Calculated properties

formula & symmetry & case & functional & remark & result \\
\hline
Mo₂IrO₆ & P-3m1 & P = 10 GPa & OFR2 & not the ground state & electronic density of states near the Fermi level (within about 0.2 eV) 0.249 states/eV per atom; spin polarization ratio near the Fermi energy -35.46 %; maximum site-projected spin moment 1.696 μ_B \\
Cr₂SbTe₆ & P-31m & - & LDA & - & volume 25.6 Å³ per atom \\
C₂HgN₂Se₂ & C2/m & P = 2 GPa & GLLB-SC & - & effective mass of electrons 0.76 m_0 \\
Cd₄ZnSTe₄ & R3m & - & LDA & - & volume 30.4 Å³ per atom \\